DFT results

When tetragonal ZrGeSb (P4/nmm) is calculated with r²SCAN+rVV10, the modulus of elasticity in shear is 82 GPa and the modulus of elasticity in tension is 197 GPa. We ran DFT (r2SCAN) on rhombohedral chromium titanium nitride CrTiN2 (R-3m) and found that its modulus of elasticity in shear is 193 GPa and its modulus of elasticity in tension is 472 GPa. We ran DFT (r2SCAN) on orthorhombic Sr-Cd-Sn compound SrCd4Sn2 (Cmmm) and found that its modulus of elasticity in shear is 13 GPa and its modulus of elasticity in tension is 35 GPa. When thortveitite-type In2Si2O7 is calculated with DFT (r2SCAN), the modulus of elasticity in shear is 69 GPa and the modulus of elasticity in tension is 182 GPa. When hexagonal yttrium zinc germanide YZnGe (P63/mmc) is calculated with DFT (r2SCAN), the modulus of elasticity in shear is 62 GPa and the modulus of elasticity in tension is 150 GPa. We ran DFT (r2SCAN) on orthorhombic Ca-Pd-Cu compound CaPdCu4 (Cmmm) and found that its modulus of elasticity in shear is 50 GPa and its modulus of elasticity in tension is 131 GPa. When hexagonal GaZn2O2N (P63mc) is calculated with r²SCAN+rVV10, the modulus of elasticity in shear is 61 GPa and the modulus of elasticity in tension is 163 GPa. When orthorhombic vanadium carbide V3C (Cmcm) is calculated with DFT (r2SCAN), the modulus of elasticity in shear is 145 GPa and the modulus of elasticity in tension is 366 GPa.